{"formula": "tetragonal La₁₆RuPd₃₁B₃₂C₁₆", "sg": "I4̄2m, #121", "xc": "r²SCAN", "theoretical density [g cm⁻³]": 7.93, "ΔE vs. competing phases [meV per atom]": 26, "cohesive energy per atom [eV atom⁻¹]": 5.96, "DOS at the Fermi level [per eV per atom]": 0.36}